{"formula": "V2NiGa", "sg": "Immm", "xc": "r2SCAN meta-GGA", "average interband contribution to Im(ε) in the 800–2500 nm range": 43}